compound  system  theory  remark  initial-state contribution to the O 1s binding energy shift from the average over O atoms in the defect-free film [eV]  initial-state contribution to the O 1s binding energy shift, referenced to the same atom with no defect present [eV]
low-density amorphous InGaZnO4 (4.75 g/cm³)  O atom (neighbours Zn at 1.99 Å (which has 3 O), Zn at 2.05 Å (3 O), In at 2.16 Å (5 O), In at 2.17 Å (5 O); 2.8 Å from the defect) at an O vacancy (charge 0; the missing O was bonded to 1 In and 3 Zn; nearest metals Zn at 1.6 Å, In at 1.6 Å, Zn at 2.3 Å, Zn at 3.0 Å and Zn at 3.1 Å)  r²SCAN  not checked against measurements; a learned potential made the glass; includes a lasting rearrangement of the glass; with the core hole its sign may differ  0.44  0.46